DFT results

Formula  Case  Method  Remark  Harmonic frequency [cm⁻¹]
otherwise H-covered 3C-SiC(001)-2×1  gain peak (mostly the Si-H stretch of SiH bonded to two C and Si) in the infrared difference spectrum (after less before, reacting groups only, field normal to the surface, 20 cm-1 line width) of the step C2H2(g) → C2H2* (at the two atoms of one dimer (bare Si and bare Si)), 1.5 nm² supercell  r2SCAN+rVV10  the product may have lower forms  2155